First-principles data

formula	functional	remark	result
NbHF4 + H2 → NbH2F3 + HF (gas-phase protonolysis)	ωB97X-D3(BJ)	-	activation entropy at 298 K and 1 bar (from separated reactants, singlet path) -115.1 J/(mol K); zero-point contribution to the activation enthalpy (from separated reactants, singlet path) 10.7 kJ/mol
Ta(CH3)2Cl2I + HI → Ta(CH3)Cl2I2 + CH4 (gas-phase protonolysis)	ωB97X-D3(BJ)	-	activation entropy at 298 K and 1 bar (from separated reactants, singlet path) -163.8 J/(mol K); zero-point contribution to the activation enthalpy (from separated reactants, singlet path) 3.2 kJ/mol
gas-phase protolysis SiH3N(CH3)2 + (CH3)3CNH2 → SiH2(N(CH3)2)(NHC(CH3)3) + H2	ωB97X-D3(BJ)	-	activation entropy at 298 K and 1 bar (from separated reactants, singlet path) -194.6 J/(mol K); zero-point contribution to the activation enthalpy (from separated reactants, singlet path) -3.3 kJ/mol
the gas-phase reaction Hf(NEtMe)(OMe)3 → HfH(OMe)3 + MeN=CHMe	PBE0-D3(BJ)	not checked against measurements; the saddle lies below the separated products	activation entropy at 298 K and 1 bar (one step) -16 J/(mol K)